According to SOGGA11, SrBeSbH (P3m1) (remark: without LO-TO splitting) has a highest optical phonon frequency at Γ of 1436 cm⁻¹.
According to DFT-PBEsol, Cd2GeSiAs2P2 (C2, #5) has a hole effective mass (harmonic mean over directions) of 0.148 m0, a G_Hill of 34.19 GPa, a Young's modulus (Voigt–Reuss–Hill average) of 88.27 GPa, a maximum zone-centre vibrational frequency of the computational cell of 445.9 cm⁻¹, a ΔH_mix relative to Cd2GeSiP4 (I-4) and Cd2GeSiAs4 (I-4) of 5.939 meV per atom and a Hill-averaged Poisson ratio of 0.291.
At the DFT-HSE06 level, BaPtZnAl2 (I4mm, #107) shows a volume per atom of 22 A^3/atom.
According to MACE-MPA-0 (machine-learned potential), BeOsSn (I4mm) has a G_Hill of 91.07 GPa, a Young's modulus (Voigt–Reuss–Hill average) of 240.2 GPa, a C11 of 308.3 GPa, a C12 of 178.3 GPa, a C13 of 166.0 GPa and a C33 of 353.3 GPa.
At the MACE-MPA-0 (machine-learned potential) level, CrMo3Ru2 (R-3m) (+1.2% biaxial strain in the (11-20) plane) shows a lowest zone-centre optic mode frequency (negative when imaginary) of 72.06 cm⁻¹.
According to DD-r2SCANH+SOC, YSc3InN5 (Imm2, #44) has a calculated bandgap energy of 1.7 eV.
According to DFT-PBEsol, TaCoGe (P6_3mc, #186) has a G_Hill of 103.6 GPa, a Young's modulus (Voigt–Reuss–Hill average) of 265.0 GPa, a C11 of 366.0 GPa, a C12 of 158.8 GPa, a C13 of 127.9 GPa and a C33 of 270.1 GPa.
At the PET-OMAD-S (machine-learned potential) level, AgCu2Al (P-6m2, #187) shows a G_Hill of 50.76 GPa, a Young's modulus (Voigt–Reuss–Hill average) of 133.8 GPa, a C11 of 183.2 GPa, a C12 of 94.71 GPa, a C13 of 81.35 GPa and a C33 of 219.9 GPa.